DFT results

r2SCAN meta-GGA gives Np2In5Ga (Pbam) a crystallographic density D_x of 9.52 g/cm3, an energy relative to the most stable decomposition products of -4 meV per atom, a cohesive energy E_c of 3.35 eV/atom and a DOS at the Fermi level of 0.51 per eV per atom.
diffusion Monte Carlo on cohesion (with LDA's fixed nodes) gives AlTeI (P21/m) an E_coh (DMC) of 3.10 eV/atom.
DFT (PBE) predicts that SiB5C (C2/m) has a calculated E_g^dir of 1.67 eV.
r2SCAN meta-GGA predicts that Cu7Mn2O8 (P-1) has a crystallographic density D_x of 5.24 g/cm3 and a cohesive energy E_c of 4.32 eV/atom.